First-principles data

Compound & Space group & Case & Theory & Remark & Result \\
\hline
gaseous SrBr2⁻ & - & doublet, anion of: strontium dibromide & ωB97X-D3(BJ) & - & Hirshfeld charge on Sr 0.05 e; Hirshfeld (stockholder) charge of each Br atom -0.53 e; Hirshfeld spin density on Sr 0.96; Hirshfeld spin population on each Br atom 0.02 \\
sphalerite-structure AlN:Sc (27.1 at.% of cations) & - & stress-free, one quasi-random Al35Sc13N48 cell & r²SCAN+rVV10 & - & a 4.500 angstrom \\
surface reaction AlClI_ads → AlI_ads + Cl_ads on NiAl(110), Al/Ni termination & - & - & optB88-vdW//rev-vdW-DF2 & this method puts whole depositions too far uphill & ΔrE for separately adsorbed species 0.48 eV \\
ScAl7N8 & Cm & interstitial As (As(i)), an ordered alloy & HSE06 hybrid DFT & a lower state may be missing; this method missed its lab check & max. stable charge state q 5 e \\
bare Pt(111) following hydrogen adsorption, 11.2 × 10¹⁴ cm⁻² H added & - & reaction H(g) → H(surface), 0.80 nm² cell & r²SCAN+rVV10 & this method missed its lab check; r2SCAN+rVV10's magnetism here may be an artefact & mean differential reaction energy over the range from zero to this coverage -2.84 eV \\
CHCHCHCO* dissociation to CCHCHCO* + H* at the (111) surface of rhodium & - & - & optB88-vdW//rev-vdW-DF2 & the same calculation in rev-vdW-DF2 missed its lab check & intrinsic activation energy of the surface step, from the adsorbed reactant 0.34 eV \\
the product complex of the gas-phase silylation Ni(acac)2 + SiH4 → Ni(SiH3)(acac) + Hacac & - & triplet; Hacac: acetylacetone (enol), acac: acetylacetonate & ωB97X-D3(BJ) & a ground state's spin is unsure & ΔS(298 K, 1 bar) relative to separated reactants -120.7 J/(mol K) \\
otherwise H-passivated (110) surface of Si & - & band of the bend of SiH bonded to Ge and two Si (2 modes per cell) at the reacting site after the step SiH4(g) → SiH3* + H* (at two bonded surface atoms (bare Ge and bare Ge)), 1.3 nm² cell & r²SCAN+rVV10 & not checked against measurements; this method's intensities are noisy on Si and Ge, and weak ones by twofold or more; the product may have lower forms & IR band intensity per simulation cell (electric field along the surface normal) 1.5 km/mol \\
amorphous Zr2Al2O7 & - & one H2O molecule, at one cell's lowest site, centred 1.93 Å from the nearest atom of the undisturbed glass, closest contact H to O 1.76 Å & PBE0-D3(BJ) on r²SCAN+rVV10 geometries & not checked against measurements; a learned potential made the glass; for the intact gas, which may also react with the glass & ΔE_sol (free gas → dissolved state, negative if exothermic) 0.04 eV \\
4H-silicon carbide & - & As–C defect pair (As(Si)–C(i)), 4H polytype, charge 0, spin 1/2, on the hexagonal site of Si, about Cs symmetry, nucleus: Si with 5 C at 1.91 to 2.10 Å, 1.98 Å from the atom with the most spin & DD-PBE0 on HSE06 geometries & - & site spin magnetisation (Voronoi-cell integration) 0.000 electrons \\
tetragonal (P42/nmc) Hf0.5Zr0.5O2 with Ti on 12.5% of the cation sites & - & clamped to the polar phase's (001) plane at 0% biaxial strain, in its own lowest orientation, one quasi-random Hf14Zr14Ti4O64 cell & r²SCAN+rVV10 & the tetragonal cell is distorted, and is tetragonal only on average & mean Bader charge on Ti atoms 2.34 e; mean Bader charge on Hf atoms 2.73 e; mean Bader charge on Zr atoms 2.70 e; mean Bader charge on O atoms -1.33 e \\
hydroxylated α-Al2O3 (0001) facet with bridge-bonded OH at a surface concentration of 15.3/nm² & - & surface O atom (bonded to H and 2 Al, and to Hf of the adsorbate; donating 2 H bonds to O; level with the adsorbate-free surface's top heavy atom; O-Al 1.91 to 2.02 Å, O-adsorbate Hf 2.18 Å) beside the adsorbed product of the step O-H* + HfI4 → O-HfI3* + HI, coverage 0.73 per nm² & r²SCAN on r²SCAN+rVV10 geometries & the product may have lower forms & O Bader charge (ground state) -1.48 e; Bader atomic charge q(O) in the core-hole final state, hole charge counted -0.95 e \\
interstitial oxygen in amorphous indium zinc oxide (In:Zn = 1:2) & - & at a site where it rests at charge 0 as a peroxide ion, with O bonded to Zn at 1.99 Å, In at 2.13 Å, Zn at 2.45 Å, and O bonded to Zn at 2.08 Å, In at 2.30 Å, In at 2.31 Å, Fermi level at the conduction band minimum, against ½O2 & r2SCAN meta-GGA & a learned potential made the glass; not checked against measurements, and a related check on crystals missed; one site in one model; includes a lasting rearrangement of the glass & ΔEf (charge -2) -0.56 eV \\
C2H6 on Cu(111) & - & - & optB88-vdW//rev-vdW-DF2 & the same calculation in rev-vdW-DF2 missed its lab check on binding energies & harmonic Gibbs free energy of adsorption at 10 Pa and 200 °C 0.65 eV; harmonic Gibbs free energy of adsorption at 10 Pa and 300 °C 0.83 eV; harmonic Gibbs free energy of adsorption at 10 Pa and 400 °C 1.01 eV \\
3-layer stack of WSi2N4 in AbBcBbA BaAcAaB AbBcBbA stacking & - & sites lettered from the bottom, anions in capitals & rev-vdW-DF2 & not checked against measurements & Δz between the facing atomic planes of layers 1 and 2 (bottom layer = 1) 2.892 angstrom; Δz between the facing atomic planes of layers 2 and 3 (bottom layer = 1) 2.892 angstrom \\
complexation reaction [Sc(H2O)7]³⁺ + HPO4²⁻ = [Sc(HPO4)(H2O)5]⁺ + 2 H2O in water & - & ligand, in any protonation state: phosphate & PBE0-D3(BJ)/SMD//B3LYP-D4 with no outer waters & the same calculation in ωB97M-V/SMD missed its lab check; the method's mean absolute error on like measurements is 8.8 log units & lg K for complex formation at 25 °C 24.0 \\
Si0.5Ge0.5(100), with OH on each dimer's Si and H on its Ge, on alternate sides of the row & - & etch step (*Ge)(*GeH)(*Si)Si(OH) + HF(g) → (*Ge)(*GeH)SiF(OH) + *SiH (HF breaking the Si-Si back bond), at the Si that starts bonded to O at 1.66, Si at 2.36, Ge at 2.40 and Ge at 2.47 Å, whose 2.36 Å bond breaks, 1.22 nm² cell & RPBE//r²SCAN+rVV10 & not checked against measurements; one random arrangement of the alloy & adsorption energy ΔE_ads of the unreacted species (more negative = more strongly bound) -0.35 eV; energy of reaction (infinitely separated reactants to product) -0.51 eV \\
non-polar orthorhombic (Pbcn) Hf0.5Zr0.5O2 with Sc on 6.25% of the cation sites, compensating vacancies on 1.56% of the O sites and uncompensated vacancies on 1.56% of the O sites & - & stress-free, one quasi-random Hf15Zr15Sc2O62 cell & HSE06 on r²SCAN+rVV10 geometries & not checked against measurements; an electronic state is unsure & calculated band-gap energy (counting any defect levels) 2.0 eV \\
bare Ru(0001) & - & reaction [C5H9O2]* + Ru(tmm)(CO)3 → [C5H9O2]Ru(tmm)(CO)2* + CO (Ru(tmm)(CO)3 = tricarbonyl(trimethylenemethane)ruthenium) at a full inhibitor layer of pivalic acid (bound by tBuCOOH → C5H9O2* + ½ H2; 3.8 per nm²), less one molecule per cell,, 1.57 nm² cell & r²SCAN+rVV10 & not checked against measurements; from a constrained structure, not a true saddle; the products lie above the transition state & ETS relative to the separated reactants 0.23 eV \\
splitting of CH2C(O)CHCO* into co-products CH2C(CH)O* and CO* on the (111) face of nickel & - & - & RPBE//rev-vdW-DF2 & - & intrinsic activation energy of the surface step, from the adsorbed reactant 0.52 eV \\
N-doped 180° (010) domain wall (N on the O site) in the polar orthorhombic Pca2_1 phase of Hf0.5Zr0.5O2 & - & with the tetragonal pattern kept and the polar layers in register, cations ordered in planes that alternate along c, at +1% biaxial strain across the polar axis, charge -1, defect at (0.25, 0.75, 0.25) of the non-polar parent's cell, 3-fold O site, one defect per 53 Å² of wall, wall moving with oxygen staying in its cation tetrahedron & r²SCAN+rVV10 & not checked against measurements & clean-wall barrier for an equal wall area 0.187 eV \\
additional Ga atom in porous low-k organosilicate (SiCOH) containing two CH3 groups for every three Si & - & mean over cells' lowest sites & DD-PBE0 on r²SCAN geometries & not checked against measurements; the glass is a bond-switching model & (+/2+) level relative to the valence band maximum 2.32 eV; (0/+) level relative to the valence band maximum 6.96 eV \\
Hf in place of Al at the 180° domain wall on (10-10) in wurtzite AlN & - & the zigzag inversion boundary IDB*, at +4% biaxial strain across the polar axis, charge +1, one defect per 94 Å² of wall, wall moving held flat & LDA on r²SCAN+rVV10 geometries & not checked against measurements; uncorrected for its images' field, which can attract the wall & easier-direction activation barrier for a domain-wall step across the defect 1.564 eV; energy barrier for the domain wall to step through the defect in the harder direction 1.645 eV; overall activation energy for the domain wall to cross the defect, easier direction 1.939 eV; ΔE_barrier for the DW to pass the defect, overall, harder direction 1.966 eV \\
an isolated pair of neutral Ca and Ag atoms & - & lowest electronic state found, relative to the separate atoms & scalar-relativistic Hartree-Fock & not checked against measurements & potential energy of interaction with the atoms 0.25 Å apart 9768.9 eV; potential energy of interaction with the atoms 0.3 Å apart 6519.4 eV; potential energy of interaction with the atoms 0.35 Å apart 4390.6 eV; potential energy of interaction with the atoms 0.4 Å apart 3074.5 eV; potential energy of interaction with the atoms 0.45 Å apart 2224.2 eV; potential energy of interaction with the atoms 0.5 Å apart 1650.8 eV \\
an O vacancy near the interface of HfO2/SiO2 on Si(001) & - & 0.3 Å into the Si from interface 1, the upper (001) face of Si against SiO2, total charge 0, reaction: among the atoms of Si-Si + HCl, a step that breaks Si-Si, Hf-Cl and O-H and forms Si-H, Si-Cl and Si-H & HSE06 hybrid DFT & one path at one site in one model; an end point may not be fully relaxed; not checked against measurements & EIS relative to neutral site + HCl(g) -0.83 eV \\
ZrO2, tetragonal, S.G. P42/nmc, cation sites 3.12% Y and 3.12% Nb & - & stress-free, one quasi-random Zr30YNbO64 cell & r²SCAN+rVV10 & - & unit-cell volume per cation site 33.68 Å3 \\
a-TiO2 slab with 4.1 surface OH per nm² & - & reaction O-H* + MoCl5 → O-MoCl4* + HCl at a full inhibitor layer of acetylacetone (enol) (bound by Hacac + OH* → C5H7O2* + H2O; 2.0 per nm²), less one molecule per cell,, 1.46 nm² cell, gas at 10 Pa & transition-state theory on r²SCAN+rVV10 & not checked against measurements; one patch of a glass that a learned potential made; with estimated vibrations & log10 of the net rate per site in s⁻¹ at 250 °C, ignoring competing reactions 4.1; log10 of the net rate per site in s⁻¹ at 400 °C, ignoring competing reactions 4.1; log10 of the net rate per site in s⁻¹ at 550 °C, ignoring competing reactions 4.0 \\
bare Cu(111) vs. methylated a-SiO2 as a SiOCH model (2.8 nm⁻² Si-CH3, 1.4 nm⁻² OH) & - & initial uptake of RuO4 after the inhibitor hexanethiol (100 Pa; a layer with a one-molecule gap in each cell wherever it stays), precursor at 10 Pa & transition-state theory on rev-vdW-DF2//r²SCAN+rVV10 (no better than guessing on published processes) & this method missed its lab check on sticking probabilities; first steps on ideal surfaces, not a film's selectivity; one patch of a glass that a learned potential made; the slab may have a lower form; this approach missed its lab check on selectivity; uptake on Cu(111) is rough; uptake on SiOCH may be too low & log10(R_Cu(111)/R_SiOCH) for uptake at 150 °C 13.8; log10(R_Cu(111)/R_SiOCH) for uptake at 250 °C 11.9 \\
Co(CO)3 adsorbed on Al/Co-terminated CoAl(110) & - & - & rev-vdW-DF2 & - & sum of net atomic Bader charges over the adsorbate -1.02 e; ΔWF on adsorption, 0.91 nm² per adsorbate 0.83 eV; wavenumber of the stiffest harmonic adsorbate mode 2012 cm-1 \\
Al-substituted rutile TiO2 (16-f.u. supercell, 2 Al_Ti, 1 oxygen vacancy) & - & lowest arrangement found, (110) film clamped to the lattice of RuO2, space group Cm, the ideal rutile cell's axes a ≤ b, single domain at 0 K and fixed strain & DFT-LDA & the same calculation in r2SCAN+rVV10 missed its lab check; the rutile cell can't hold a distortion that may lower it; for one orientation of the dopants; the cell is polar, so this may be a frozen ferroelectric's response; undoped rutile TiO2 comes out much too soft & lowest principal static dielectric constant 61.0; principal static dielectric constant ε2 (ε1 ≤ ε2 ≤ ε3) 69.7; max. principal static k-value 81.7 \\
Gd-doped tetragonal (P42/nmc) ZrO2 with Gd on 6.25% of cation sites and compensating vacancies on 1.56% of O sites & - & clamped to the polar phase's (111) plane at -2% biaxial strain, in its own lowest orientation, one quasi-random Zr30Gd2O63 cell & HSE06 on r²SCAN+rVV10 geometries & not checked against measurements; 4f levels left out & calculated band-gap energy (counting any defect levels) 5.7 eV \\
gaseous BH3(NMe3) & - & name: trihydrido(trimethylamine)boron & ωB97M-V without VV10//ωB97X-D3(BJ) & - & dipole moment μ 4.97 D \\